Crystal  Space group  System  Method  Remark  Result
polar orthorhombic Pca2₁ ZrO2 with Al on an Zr site paired with a vacant O site at the 180° domain wall on (010)  -  opposite sign of tetragonal distortion in the two domains, no polar-layer offset, local Pbca structure, defect of charge +1 at fractional coordinates (0, 0, 0) and (0.25, -0.25, 0.25) of the paraelectric parent, 3-coordinated oxygen site, wall area 54 Å² per defect, oxygen crosses the cation plane as the wall moves  r2SCAN+rVV10  not checked against measurements  clean-wall barrier for an equal wall area 0.656 eV
the reaction BN* → B* + N* on Ir(111)  -  -  optB88-vdW//rev-vdW-DF2  not checked against measurements  energy change of the surface reaction, each species adsorbed on its own -0.37 eV
amorphous In-Ga-Zn oxide (In:Ga:Zn = 2:2:1)  -  O atom (bonded to 2 Ga and 1 Zn at 1.83 to 2.02 Å), defect-free, quenched sample 1  r²SCAN  such values missed their lab check; a learned potential made the glass  ¹⁷O QCC (C_Q) 4.58 MHz; ηQ 0.58
monoclinic TaSe3 (tantalum triselenide)  No. 11  geometry optimized at the r²SCAN level, axis convention b < a < c  r2SCAN + spin-orbit coupling + Boltzmann transport with a constant relaxation time  the same calculation in r2SCAN missed its lab check on Hall coefficients for a constant mean free path; without dispersion, so weakly bound layers or chains may lie too far apart; its Fermi surface is small, so slight doping could change this greatly; the mean Hall coefficient's sign depends on the scattering that is assumed; so anisotropic that a polycrystal's value can lie far from the mean  ordinary Hall coefficient R0 in the weak-field limit at 295 K, averaged over directions (negative for electron-like carriers) -41.4 ×10⁻¹⁰ m³/C
Hf0.5Zr0.5O2:Ge (Pca2₁, Ge on 6.25% of cation sites)  -  in-plane lattice fixed to the polar phase's (001) plane at -1% biaxial strain, most stable orientation of this phase, one Hf15Zr15Ge2O64 special quasirandom structure  r2SCAN+rVV10  -  effective coordination number of Ge 5.7; average bond length lav of Ge 1.924 Å; effective coordination number of Hf 6.6; average bond length lav of Hf 2.116 Å; effective coordination number of Zr 6.6; average bond length lav of Zr 2.133 Å
clean (110)-oriented NiAl surface  -  F atom (bonded to W, and to Al of the surface; F-W 2.18 Å, F-surface Al 1.80 Å; one of 2 alike) of intact adsorbed WF6, coverage = 1.08/nm2  r2SCAN ΔSCF on r2SCAN+rVV10 geometries  not checked against measurements; partly dissociated, with a bond stretched by over 18%; may be in another magnetic state; at best metastable, as a reacted form is lower  F 1s core-level shift (CLS) from F bound to W in gas-phase WF6 after conversion to the vacuum scale by adding the adsorbate-free surface's work function -3.68 eV; F 1s initial-state shift vs. W-bound F in WF6(g), adsorbate-free surface work function added -1.22 eV; core-hole screening part of the F 1s CLS relative to F bonded to W in an isolated WF6 molecule, with the pre-adsorption surface work function added to the binding energy -2.46 eV
bare W(110) surface  -  reaction Si(nBu)(OH)3 → C4H11O3Si* + H* (by O-H scission; Si(nBu)(OH)3 = butyltrihydroxysilane), cell footprint 1.13 nm²  RPBE//r2SCAN+rVV10  r2SCAN+rVV10 missed its lab check on barriers  saddle-point energy relative to the isolated reactants 0.32 eV
pseudomorphic Al0.5Ga0.5N/GaN(0001)  -  mean line of the regular N atoms inside the Al0.5Ga0.5N in a stack  HSE06 ΔSCF  one small model of the interface; the alloy is an ordered stand-in; includes this model's interface dipole  N 1s XPS binding energy from the valence-band edge of GaN, calibrated with one measured peak 395.14 eV
isolated neutral Ne–Os diatomic system  -  μ < 0 if Os is δ−, lowest-energy electronic solution found  scalar-relativistic r2SCAN  -  dipole at 1.2 Å internuclear separation -3.16 D; dipole at 1.3 Å internuclear separation -2.65 D; dipole at 1.4 Å internuclear separation -2.29 D; dipole at 1.5 Å internuclear separation -2.23 D; dipole at 1.6 Å internuclear separation -2.06 D; dipole at 1.8 Å internuclear separation -2.87 D
gas-phase electron–CHClBr collision process yielding the CHBr⁺ fragment ion, a neutral Cl atom and 2 free electrons  -  -  ωB97M-V//ωB97X-D3(BJ)  not checked against measurements  thermochemical reaction threshold ΔE(0 K) 12.64 eV
isolated neutral Li–Hf diatomic system  -  lowest state identified, atoms colliding head-on, vs. initial relative kinetic energy  scalar-relativistic r2SCAN  not checked against measurements  distance of closest approach at 300 eV 0.529 Å; distance of closest approach at 1000 eV 0.3453 Å; distance of closest approach at 3000 eV 0.2175 Å
RuO2 adsorbed on Ru(0001) precovered with 9.8 O per nm²  -  1.02 nm² cell  RPBE//rev-vdW-DF2  the same calculation in rev-vdW-DF2 missed its lab check on clean surfaces  adsorption energy, with more negative values meaning stronger binding -2.58 eV; change in adsorption energy relative to the clean surface (positive = weaker binding) 0.95 eV
SiH4* + I* → SiH3* + HI* on Si-terminated TaSi2(10-12)  -  -  RPBE//rev-vdW-DF2  not checked against measurements; the surface itself rearranges  energy change of the surface reaction, each species adsorbed on its own 0.86 eV
the reaction TiCl4* + SiH3* → TiCl3* + SiH3Cl* on Si-terminated TiSi(210) (axes b < c < a)  -  -  rev-vdW-DF2  this method missed its lab check  activation barrier from reactants adsorbed at infinite separation 0.85 eV
otherwise H-covered Si(001)-2×1  -  band of the twist of SiH2 bonded to C and Ge (mixed with the rock of CH3 bonded to Si; one mode per cell) at the reacting site after the step SiH3CH3(g) → SiH2CH3* + H* (at the two atoms of one dimer (bare Ge and bare Ge)), 2.4 nm² cell  r2SCAN+rVV10  the product may have lower forms  harmonic vibrational frequency 608 cm⁻¹; harmonic band position after H → D exchange 436 cm⁻¹
substitutional Hg at the Σ5(210)[001] symmetric tilt grain boundary in fcc Al  -  0 K tensile test normal to the GB at fixed cross section, one Hg solute per 0.18 nm² of GB, bicrystal model with 32 sites, 4.0 Å smallest width and 15 Å GB spacing, elongation relative to the clean bicrystal, tension positive  PBEsol  -  normal stress at 16.5% elongation 8.2 GPa; normal stress at 17.25% elongation 8.3 GPa